We ran DFT (PBE) on the (001) surface of diamond cubic Si (Fd-3m) (5.4 Å film, hydrogen-capped) and found that its electron affinity (EA) is 3.38 eV.
We ran DFT (PBEsol) on VCoB2 (I-4m2) and found that its calculated band-gap energy is 0.00 eV.
We ran optB86b-vdW on NiPd3SiGe3 (Pm) (remark: doubtful: it includes the strain energy of another functional's geometry) and found that its formation energy per atom is -0.42 eV per atom.
We ran EAM (force field) on a (11-20) slab of Ag (R-3m) (7.1 Å slab) and found that its surface energy γ is 1.08 J m⁻². Experimentally, Ag (Fm-3m) has a mean surface energy of 1.13 J/m² (solid-vapor interface).